When the gas-phase dissociative ionization e⁻ + RuCpCl(CO)2 → RuCp(CO)2 + Cl⁺ + 2 e⁻ is calculated with B2GP-PLYP-D3(BJ)//ωB97X-D3(BJ) (remark: not checked against measurements), the thermochemical threshold energy at 0 K is 16.22 eV.
When the gas-phase dissociative electron attachment e⁻ + FeCl3 → FeCl2⁻ + Cl is calculated with ωB97M-V//ωB97X-D3(BJ) (remark: not checked against measurements; unsure, as CCSD(T) disagrees), the thermochemical threshold energy at 0 K is 0.02 eV.